First-principles data

When antiperovskite BrLi3O in Pm-3m, No. 221 is calculated with WC, the theoretical Eg^dir is 4.332 eV.
When MgLaScO4 in I4mm (on the lattice of MgLaLuO4) is calculated with DFT (PBE), the theoretical Eg^dir is 2.822 eV.
We ran HSEsol on GeN2Zn in P3m1, No. 156 and found that its theoretical Eg^dir is 0.299 eV. When GeN2Zn (Pna21) is measured, the band gap is 3.4 eV (vapor-liquid-solid grown, photoluminescence).
When AlBiO3 in R3m, No. 160 is calculated with hybrid DFT (HSE06), the theoretical Eg^dir is 4.013 eV.
When HfO6Pb2Zr in P4mm, No. 99 (at 7.5 GPa) is calculated with HSE06@PBE, the theoretical Eg^dir is 3.643 eV.
We ran B3LYP on Cd3Se2Te2Zn in Cmm2, No. 35 (+0.75% uniaxial strain along [010]) and found that its theoretical Eg^dir is 1.883 eV.
We ran WC on KLaTi2O6 in Pmm2 (+3.6% shear strain between [001] and [010]) and found that its theoretical Eg^dir is 1.995 eV.
When pseudobrookite MgO5Ti2 (+1% biaxial strain in the (001) plane) is calculated with GFN1-xTB (tight binding), the theoretical Eg^dir is 1.772 eV. In experiments on unstrained MgO5Ti2 (pseudobrookite, Cmcm), the band gap is 3.4 eV.
When Cd3HgS3Se in P3m1, No. 156 (on the lattice of HgZn3S3Se) is calculated with hybrid DFT (HSE06), the theoretical Eg^dir is 1.651 eV.
We ran PW91 on NbO5Ta in Cm, No. 8 and found that its theoretical Eg^dir is 2.922 eV.
We ran DFT (LDA) on Al2InN4Sc in P2/m, No. 10 and found that its theoretical Eg^dir is 1.840 eV.
When AlGaSe8V2 in C2, No. 5 is calculated with DFT (PBE) (remark: doubtful: the gap is so narrow that the bands may be crossed or inverted), the theoretical Eg^dir is 0.143 eV.
When SnGe3S2Se2 in Pm (+2.4% uniaxial strain along [010], other dimensions held) is calculated with rev-vdW-DF2, the theoretical Eg^dir is 0.964 eV.
We ran HSE06@PBE on ordered W0.25Mo0.75S2 in Pmm2, No. 25 (+2% biaxial strain in the (010) plane) and found that its theoretical Eg^dir is 1.945 eV.
When ordered CdS0.5Se0.5 in P3m1, No. 156 is calculated with DFT (LDA), the theoretical Eg^dir is 0.516 eV.
When a two-dimensional crystal of ordered PbS0.5Se0.5 is calculated with PBE0@PBE, the theoretical Eg^dir is 2.316 eV.
When LuO6RbSn2 in Amm2, No. 38 (at 1.5 GPa) is calculated with HSE06@PBE, the theoretical Eg^dir is 3.840 eV.
When zinc blende CdSe is calculated with DFT (PBEsol), the theoretical Eg^dir is 0.481 eV. As measured, it has a band gap of 1.7 eV (sphalerite, 300 K, direct).
When ordered SnS1.75Se0.25 in Pm, No. 6 (+3% uniaxial strain along [100], other dimensions held) is calculated with HSE06@PBE, the theoretical Eg^dir is 1.673 eV.
When S2Sn in Ibam, No. 72 is calculated with PBEsol0, the theoretical Eg^dir is 3.667 eV. In the lab, S2Sn (CdI2 type (C6), P-3m1) shows a smallest direct gap of 2.88 eV (direct transition, optical absorption).
When 2H-AlN (-1.5% biaxial strain in the (0001) plane, other dimensions held) is calculated with GW (G0W0@PBE), the theoretical Eg^dir is 5.885 eV. As measured, unstrained AlN (wurtzite, P63mc) has a band gap of 6.2 eV (298 K).
When Ga2InLuO6 in P-3m1, No. 164 (-3% biaxial strain in the (0001) plane) is calculated with HSE06@PBE, the theoretical Eg^dir is 4.193 eV.
We ran DFT (r2SCAN) on O8SiZr3 in P4/mmm, No. 123 (on the lattice of Zr3TiO8) and found that its theoretical Eg^dir is 1.035 eV.
We ran LAK on In2O3 in Pbcn and found that its theoretical Eg^dir is 1.886 eV. When In2O3 (bixbyite, Ia-3) is measured, the optical gap is 3.71 eV.